We ran SevenNet-l3i5 (machine-learned potential) on the point defect Zn$_\text{Fe}$ in C15 HfFe$_2$ (Fd$\bar{3}$m) (substitution level 1/16) and found that its substitution energy is 0.5 eV.
We ran r2SCAN+D3(BJ) on Mo_W (site 2 of 2) in orthorhombic NbW2ReS8 (niobium tungsten rhenium sulfide) (No. 25) (1 of 4 replaced) and found that its substitution energy is -0.2 eV.
We ran DFT-LDA on the point defect W$_\text{Nb}$ in niobium phosphide (NbP) (I4$_1$md) (substitution level 1/18) and found that its substitution energy is 1.0 eV.
We ran PET-OMAD-S (machine-learned potential) on the point defect Al$_\text{Mg}$ in Mg$_4$SnSiO$_8$ (F$\bar{4}$3m) (substitution level 1/8) and found that its substitution energy is 0.7 eV.
When the point defect P$_\text{C}$ in 3C-silicon carbide (F$\bar{4}$3m) (substitution level 1/16) is calculated with PET-OMat-S (machine-learned potential), the substitution energy is 1.4 eV.
When P substituting for O in alpha-LiAlO2 (R-3m) (under -0.75% of biaxial strain in the (0001) plane ({111} on the underlying cubic axes), 1 in 14) is calculated with DFT (PBEsol), the substitution energy is 9.9 eV.
We ran WC on the point defect Ti$_\text{Zr}$ in t-zirconia (substitution level 1/8) (remark: doubtful: it includes the strain energy of another functional's geometry) and found that its substitution energy is 1.2 eV.
We ran MACE-MPA-0 (machine-learned potential) on Hf substituting for Zr in rock-salt ZrN (Fm-3m) (1 in 16) and found that its substitution energy is -0.2 eV.
We ran DFT (PBEsol) on Ti substituting for Y in rock-salt YN (Fm-3m) (1 in 16) (remark: doubtful) and found that its substitution energy is 0.7 eV.
When the point defect Zn$_\text{Ag}$ in chalcopyrite silver gallium telluride (substitution level 1/8) is calculated with r2SCAN meta-GGA, the substitution energy is 0.4 eV.
When the point defect Nb$_\text{Ti}$ in Hf$_2$ZrTi$_2$N$_5$ (C2/m) (substitution level 1/6) is calculated with DFT (PBEsol), the substitution energy is 1.2 eV.
We ran WC on the point defect As$_\text{S}$ (site 2 of 3) in Cd$_4$S$_3$Te (P3m1) (substitution level 1/12) (remark: doubtful: it includes the strain energy of another functional's geometry) and found that its substitution energy is 1.8 eV.